First-principles data

Task: estimate the r²SCAN+SOC result for n-type carriers in ZnGaAlTe4 [I-4, no. 82].
Answer: maximum PF/τ at 300 K 3.8 ×10¹⁰ W/(m K² s), maximum PF/τ at 600 K 14 ×10¹⁰ W/(m K² s) and maximum PF/τ at 900 K 29 ×10¹⁰ W/(m K² s)

Q: What does r²SCAN+SOC give for Ag4HgGe2S7 [Cc, no. 9] (remark: The undoped crystal's own electrons and holes change the coefficient by 10 μV/K or more up to 10¹⁹ per cm³ at 900 K, and the second set's often at heavier doping and lower temperature too. Those values, of which some even have their sign reversed, hang on the gap, and on giving electrons and holes the same relaxation time. r2SCAN usually makes a gap too narrow. HSE06 gives these bands a gap of 1.62 eV)?
A: The S_undoped(600 K) with DOS scattering is -733 μV K⁻¹ and the S_undoped(900 K) with DOS scattering is -470 μV K⁻¹.